First-principles data

- vapor-phase oxidative addition (OA) step Pt(CH$_3$)$_2$ + GeH$_4$ → PtH(GeH$_3$)(CH$_3$)$_2$: ωB97X-D3(BJ) Hirshfeld charge on the Pt in the first reactant 0.17 e, Ge-H distance (reacting bond in the second reactant) 1.53 Å, Ge-H Mayer bond order (reacting bond in the second reactant) 0.96, Hirshfeld charge on the Ge in the second reactant 0.24 e